First-principles data

SnGe$_3$O$_8$ (Immm) was studied in rigid-ion Morse (force field), where its formation energy referenced to the P42/mnm phases of SnO$_2$ and GeO$_2$ equals 32.85 meV/atom.